Computed values

TASK gives O at a regular As–As bond near the interface of Al2O3 on In0.5Ga0.5As(001) with an As-terminated surface (1.2 Å beneath the top (001) surface of In0.5Ga0.5As, As-terminated, in contact with Al2O3, interface 1) (remark: one site in one model; one charge is only metastable; includes a wider rearrangement of the stack; the same calculation in HSE06 missed its lab check) a (+1/0) charge transition level above the VBM of In0.5Ga0.5As of -0.10 eV.